Calculated properties

crystal & system & functional & remark & result \\
\hline
6-layer WSe$_2$ slab with the stacking sequence AbA BcB AbA BcB AbA BcB & site order: bottom to top, uppercase = anion & HSE06 on r²SCAN+rVV10 geometries & not checked against measurements & layer-resolved VBM weight (layer 6, numbered bottom to top) 3 %; E$_C$ − E$_{vac}$,top at 0.56 of the Γ→K path -3.630 eV; layer 1 contribution to the CBM (layers counted from the bottom) 6 %; layer 2 contribution to the CBM (layers counted from the bottom) 15 %; layer 3 contribution to the CBM (layers counted from the bottom) 29 %; layer 4 contribution to the CBM (layers counted from the bottom) 24 % \\
6-layer WS$_2$ slab with the stacking sequence AbA BcB AbA BcB AbA BcB & site order: bottom to top, uppercase = anion & r²SCAN+rVV10 & not checked against measurements & layer-resolved VBM weight (layer 6, numbered bottom to top) 3 %; E$_C$ − E$_{vac}$,top at 0.53 of the Γ→K path -4.098 eV; layer 1 contribution to the CBM (layers counted from the bottom) 6 %; layer 2 contribution to the CBM (layers counted from the bottom) 15 %; layer 3 contribution to the CBM (layers counted from the bottom) 30 %; layer 4 contribution to the CBM (layers counted from the bottom) 23 % \\
a 6-layer stack of H-MoTe2 in AbA BcB AbA BcB AbA BcB stacking & sites lettered from the bottom, anions in capitals & r²SCAN+rVV10 & not checked against measurements & layer-resolved VBM weight (layer 6, numbered bottom to top) 2 %; E$_C$ − E$_{vac}$,top at 0.60 of the Γ→K path -4.021 eV; layer 1 contribution to the CBM (layers counted from the bottom) 6 %; layer 2 contribution to the CBM (layers counted from the bottom) 15 %; layer 3 contribution to the CBM (layers counted from the bottom) 30 %; layer 4 contribution to the CBM (layers counted from the bottom) 24 % \\